When parallel-stacked bilayer BN (Ab Bc registry) (with -2% biaxial strain applied, stacking notation starts at the bottom, capitals mark anions) is calculated with HSE06-D3(BJ) on r2SCAN+rVV10 geometries (remark: not checked against measurements), the electrostatic potential step (vacuum above minus below) is 98.7 mV.
When a van der Waals stack of 5 WSe2 sheets in the order AbA, CaC, AcA, CaC, AbA (stacking notation starts at the bottom, capitals mark anions) is calculated with HSE06-D3(BJ) on r2SCAN+rVV10 geometries (remark: not checked against measurements), the electrostatic potential step (vacuum above minus below) is 0.0 mV and the out-of-plane 2D polarization (positive upward) is 0.000 pC/m.
We ran rev-vdW-DF2 on a bilayer of H-MoSTe (Te-Mo-S from the bottom) on MoSe2 in AbA AcA stacking (stacking sequence read from the bottom up, capital letters denote anions, lattice-matched by strain) (remark: not checked against measurements) and found that its electrostatic potential step (vacuum above minus below) is -1356.2 mV.
We ran HSE06-D3(BJ) on r2SCAN+rVV10 geometries on a stack of α-In2Se3-type Ga2Se3 (fourfold side down), α-In2Se3-type Ga2Se3 (fourfold side down) and α-In2Se3-type Ga2Se3 (fourfold side up) (bottom to top) in AbBcA BcCaB CbAaC stacking (sites lettered from the bottom, anions in capitals) (remark: not checked against measurements) and found that its electrostatic potential step (vacuum above minus below) is -1238.8 mV and its out-of-plane 2D polarization (positive upward) is -10.969 pC/m.
We ran HSE06-D3(BJ) on r2SCAN+rVV10 geometries on the polar AbA BcB configuration of parallel bilayer MoSe2 (with -2% biaxial strain applied, stacking notation starts at the bottom, capitals mark anions) (remark: not checked against measurements) and found that its electrostatic potential step (vacuum above minus below) is -39.0 mV.
We ran optB86b-vdW on an antiparallel bilayer of GaS on H-MoTe2 in AbA AccA stacking (stacking sequence read from the bottom up, capital letters denote anions, lattice-matched by strain) (remark: not checked against measurements) and found that its electrostatic potential step (vacuum above minus below) is 8.8 mV.
We ran rev-vdW-DF2 on an antiparallel bilayer of SnS2 on ZrS2 in AbC CbA stacking (sites lettered from the bottom, anions in capitals, strained to a common lattice) (remark: not checked against measurements) and found that its electrostatic potential step (vacuum above minus below) is 96.9 mV.
We ran optB86b-vdW on the polar AbA BcB configuration of parallel bilayer WS2 (with +4% biaxial strain applied, stacking notation starts at the bottom, capitals mark anions) (remark: not checked against measurements) and found that its electrostatic potential step (vacuum above minus below) is -71.3 mV, its interlayer shear mode of rigid layers is 18.0 cm-1, its interlayer breathing mode of rigid layers is 30.2 cm-1, its splitting of the top two valence bands at K is 79 meV and its mean electrostatic potential at the upper layer's atoms minus the lower's is -71.3 mV.
We ran HSE06-D3(BJ) on r2SCAN+rVV10 geometries on a parallel bilayer of MoS2 in AbA BcB stacking (under a vertical pressure of 2 GPa, sites lettered from the bottom, anions in capitals) (remark: not checked against measurements) and found that its electrostatic potential step (vacuum above minus below) is -77.5 mV.
We ran optB86b-vdW on a bilayer of H-WSTe (Te-W-S from the bottom) on MoSe2 in AbA BaB stacking (sites lettered from the bottom, anions in capitals, strained to a common lattice) (remark: not checked against measurements) and found that its electrostatic potential step (vacuum above minus below) is -1240.4 mV, its interlayer shear mode of rigid layers is 18.7 cm-1 and its interlayer breathing mode of rigid layers is 28.7 cm-1.
We ran rev-vdW-DF2 on R-stacked bilayer H-MoTe2 in the AbA BcB configuration (stacking notation starts at the bottom, capitals mark anions) (remark: not checked against measurements) and found that its electrostatic potential step (vacuum above minus below) is -58.2 mV, its interlayer shear mode of rigid layers is 16.2 cm-1, its interlayer breathing mode of rigid layers is 24.6 cm-1, its splitting of the top two valence bands at K is 68 meV and its mean electrostatic potential at the upper layer's atoms minus the lower's is -54.7 mV.
We ran HSE06-D3(BJ) on r2SCAN+rVV10 geometries on a bilayer of WSSe (Se-W-S from the bottom) on MoSSe (S-Mo-Se from the bottom) in AbA AbA stacking (sites lettered from the bottom, anions in capitals, strained to a common lattice) (remark: not checked against measurements) and found that its electrostatic potential step (vacuum above minus below) is 46.5 mV.
We ran LDA on a 3-layer stack of α-In2Se3 (fourfold side down) in AbBcA BaAcB AbBcA stacking (sites lettered from the bottom, anions in capitals) (remark: not checked against measurements; rough, as the gap is nearly or fully closed) and found that its electrostatic potential step (vacuum above minus below) is -2491.2 mV and its out-of-plane 2D polarization (positive upward) is -22.058 pC/m.
We ran HSE06-D3(BJ) on r2SCAN+rVV10 geometries on a stack of MoS2, WS2 and WS2 (bottom to top) in AbA BcB AbA stacking (sites lettered from the bottom, anions in capitals, strained to a common lattice) (remark: not checked against measurements) and found that its electrostatic potential step (vacuum above minus below) is 23.0 mV and its out-of-plane 2D polarization (positive upward) is 0.204 pC/m.
We ran rev-vdW-DF2 on a parallel bilayer of PtS2 on H-MoTe2 in AbA BcA stacking (stacking sequence read from the bottom up, capital letters denote anions, lattice-matched by strain) (remark: not checked against measurements) and found that its electrostatic potential step (vacuum above minus below) is -481.1 mV, its interlayer shear mode of rigid layers is 21.6 cm-1 and its interlayer breathing mode of rigid layers is 28.2 cm-1.
When a parallel bilayer of SnS2 on H-MoTe2 in AbA CaB stacking (stacking sequence read from the bottom up, capital letters denote anions, lattice-matched by strain) is calculated with optB86b-vdW (remark: not checked against measurements; rough, as the gap is nearly or fully closed), the electrostatic potential step (vacuum above minus below) is -211.8 mV, the interlayer shear mode of rigid layers is 13.0 cm-1 and the interlayer breathing mode of rigid layers is 27.0 cm-1.